{"formula": "trigonal NbV5", "sg": "P-3m1, no. 164", "xc": "PET-MAD-S 1.6 (machine-learned potential)", "formation energy from the elements [eV per atom]": 0.03}